DFT results

When tetragonal SnZnMn₆N₂ (P4/mmm) (uniaxial strain ε = +2% along [100]) is calculated with PBEsol, the density of states N(E) averaged over approximately E_F ± 0.2 eV is 0.777 states/eV per atom, the spin polarization around the Fermi energy is -27.32 %, the maximum local spin moment is 1.096 μ_B, the energy relative to the unstrained structure is 5.184 meV atom⁻¹ and the uniaxial stress (+ tensile, − compressive) is 7.433 GPa.
When V2MoO8 (Cmm2) (+1.5% uniaxial strain along [100]) is calculated with HSE06, the calculated direct band gap is 2.501 eV.
We ran r2SCAN on tetragonal MoHf₇ (I4/mmm) and found that its calculated VBM–CBM gap is 0.00 eV.
We ran r2SCAN on orthorhombic ZnPt₆Co₄Fe (Pmm2) (remark: doubtful: it includes the strain energy of another functional's geometry) and found that its ΔH_f is -0.24 eV per atom.
We ran PBEsol on RuNi6Cu5 (Immm) and found that its ΔH_f is 0.08 eV per atom.
When Pt2PdFe9 (P4/mmm) (-1.5% uniaxial strain along [001]) is calculated with PBEsol+DMFT, the calculated VBM–CBM gap is 0.00 eV.
We ran PET-OMat-S (machine-learned potential) on CrFePt2 (C2/m) and found that its ΔH_f is -0.19 eV per atom.
We ran HSE06 on trigonal H₂Ca₂O₃ (P3̄m1) (under uniaxial strain of +1.6% in the [112̄0] direction, other dimensions fixed) and found that its calculated VBM–CBM gap is 5.53 eV.
We ran rev-vdW-DF2 on hexagonal MoSTe (P6₃mc) and found that its average volume per atom is 21.1 Å3/atom.
When tetragonal MoSc₂O₆ (I4̄2m) is calculated with PBEsol, the average volume per atom is 12.0 Å3/atom.
We ran M11 on C4Cl3CoO4Si (R3) and found that its calculated direct band gap is 10.89 eV.
We ran HSE06 on cubic HgPb₃S₄ (P4̄3m) and found that its average volume per atom is 33.3 Å3/atom.
We ran PBEsol on tetragonal Ga₅Co₄Rh (P4/mmm) (uniaxial strain ε = -1% along [001]) and found that its average volume per atom is 11.8 Å3/atom.
When CSe2 (Cmce) (at 1 GPa) is calculated with rVV10, the calculated direct band gap is 1.535 eV.
When cubic GaCoRhHf (F4̄3m) is calculated with r2SCAN (remark: doubtful: it includes the strain energy of another functional's geometry), the ΔH_f is -0.73 eV per atom.
When orthorhombic Ti₂HfSiO₈ (Immm) is calculated with r2SCAN, the calculated VBM–CBM gap is 2.31 eV.